1. Sc<sub>3</sub>YGa<sub>2</sub>N<sub>6</sub> (Cm): MACE-MPA-0 (machine-learned potential) formation energy -1.24 eV atom⁻¹
2. Si<sub>4</sub>Ge<sub>3</sub>C (P-43m), +3% biaxial strain in the (111) plane, other dimensions held: LDA+SOC (remark: doubtful) electronic DOS in a window of about ±0.2 eV centered on the Fermi energy 0.073 states/eV per atom
3. YSc<sub>2</sub>Al<sub>3</sub>N<sub>6</sub> (P3m1): PET-OMAD-S (machine-learned potential) formation energy -1.56 eV atom⁻¹
4. Mg<sub>2</sub>ZrSiO<sub>6</sub> (R3): DFT-PBE lowest zone-centre optic mode frequency (negative when imaginary) 202.8 cm⁻¹
5. Cu<sub>3</sub>Fe<sub>3</sub>SSe<sub>5</sub> (P3m1), +2% biaxial strain in the (0001) plane: rev-vdW-DF2 a-axis lattice constant 3.902 Å, c-axis lattice parameter 17.82 Å, calculated density 5.547 g/cc, ⟨d<sub>NN</sub>⟩ 2.349 Å, smallest first-neighbour distance of selenium 2.353 Å, maximum first-shell Se–neighbour separation r<sub>max</sub> 2.547 Å
6. SiGe<sub>3</sub>O<sub>8</sub> (C2): HSE06@PBE computed minimum direct band gap 5.504 eV
7. Al<sub>3</sub>Si<sub>6</sub>N<sub>11</sub> (P4bm): PET-OMAD-S (machine-learned potential) (remark: without LO-TO splitting) highest Γ-point phonon frequency 1288 cm⁻¹
8. rock-salt HfN (Fm-3m): DFT-PBEsol electronic DOS in a window of about ±0.4 eV centered on the Fermi energy 0.286 states/eV per atom